Simulation summary

InGaZnO4 in a low-density amorphous state at 5.53 g/cm³, O atom (bonded to 4 In at 2.20 to 2.23 Å), quenched sample no. 5, free of defects / HSE06 on r2SCAN geometries (remark: such values missed their lab check; a learned potential made the glass) / ¹⁷O QCC (C_Q) -1.70 MHz
Ru(0001)-p(2×2)-O (θ = 1/4, hcp sites), surface Ru atom (bonded to 9 Ru, and to S of the adsorbate; 1.2 Å below the adsorbate-free surface's top heavy atom) beside intact adsorbed PhSH, areal coverage of 0.99 per square nanometer / r2SCAN ΔSCF on r2SCAN+rVV10 geometries (remark: its lab check passed, but had no case like this; at best metastable, as a reacted form is lower) / Ru 3d5/2 XPS peak position on a Fermi-referenced binding-energy scale calibrated with one measured line 279.63 eV / Ru 3d5/2 chemical shift referenced to the substrate's own Ru 3d5/2 line -0.36 eV / Ru 3d5/2 core-level shift excluding final-state screening, relative to the same line of the substrate -0.37 eV / final-state relaxation term in BE(Ru 3d5/2) − BE(substrate Ru 3d5/2) 0.01 eV